DFT results

Crystal & Symmetry & System & Theory & Remark & Result \\
\hline
alpha-quartz SiO2 & P3221 & B on Si's site next to P on Si's site, charge -1, spin 1/2, about C1 symmetry, nucleus: O with 1 Si at 1.60 Å and 1 P at 1.75 Å, 1.75 Å from the atom with the most spin & HSE06 & this charge is never the stable one & ¹⁷O A_iso -187 MHz; ¹⁷O dipolar hyperfine coupling T (A∥ = a_iso + 2T) -27.9 MHz; CQ(¹⁷O) -6.25 MHz; asymmetry of the EFG tensor 0.44; atomic spin population (Voronoi partitioning) 0.180 electrons; s contribution to the site's PAW-sphere spin magnetisation 0.021 electrons \\
monoclinic HfO2 & - & nitrogen at an interstitial site, charge +2, spin 1/2, about C1 symmetry, nucleus: O with 4 Hf at 2.08 to 2.26 Å, 2.42 Å from the atom with the most spin & r2SCAN on HSE06 geometries & in a test radical the isotropic part was over 25% off the all-electron value & ¹⁷O A_iso -13.4 MHz; ¹⁷O dipolar hyperfine coupling T (A∥ = a_iso + 2T) -3.84 MHz \\